First-principles data

diamond-cubic Ge (Fd-3m), Mg on Ge's site, charge -2 by r²SCAN → Mg off-site displacement Δr 0.00 Å
zinc-blende Ge$_{0.5}$Si$_{0.5}$, magnesium dopant on a silicon site, ordered approximant, net defect charge -2 e by r²SCAN → Mg off-site displacement Δr 0.00 Å